First-principles data

- AlGaP2Te6Se2 [P1]: PBEsol+D3(BJ)+SOC (remark: doubtful: it includes the strain energy of another functional's geometry) energy of mixing from AlPTe3Se and GaPTe3Se in the P1 structure 0.046 meV/atom